First-principles data

ZrHfTi₂O₈ [P2] / HSE (remark: doubtful: it includes the strain energy of another functional's geometry) / excess enthalpy over a mechanical mixture of C222 ZrTi₃O₈ and C222 ZrHf₃O₈ 8.374 meV atom⁻¹